| crystal | space group | system | method | remark | result | experiment |
|---|---|---|---|---|---|---|
| K2Sn2O3 | C2/m | - | DFT-r2SCAN | - | net magnetization 0.0 Bohr magnetons per atom | - |
| AgSr3AsO6 (10-11) | R-3c, rhombohedral | - | DFT-r2SCAN | may be polar | specific surface energy 1.1 J m-2 | - |
| FeLiSiO4 | Pnma, orthorhombic | - | DFT-HSE06 | - | theoretical smallest valence-to-conduction band separation at the same k-point 4.04 eV; crystal density 3.71 g/cc; ΔE vs. competing phases 25 meV/atom | - |
| W2Y2O7 | I4_1/a, tetragonal | - | r2SCAN+U | - | crystal density 7.95 g/cc; ΔE vs. competing phases 46 meV/atom | - |
| Zr2TaC2N | P-3m1 | (01-13) surface | DFT-r2SCAN | - | vacuum work function 3.3 eV | - |
| Ni5RuAl3Te | P4/nmm | - | DFT-r2SCAN | - | net magnetization 0.0 Bohr magnetons per atom | - |
| CuAu-ordered AlCuSe2 | - | - | r2SCAN+rVV10 | - | K0 76 GPa | AlCuSe2 (chalcopyrite, I-42d): bulk modulus = 84 GPa |
| Mg2ZnN2 | I4/mmm | - | DFT-HSE06 | - | theoretical smallest valence-to-conduction band separation at the same k-point 3.27 eV | - |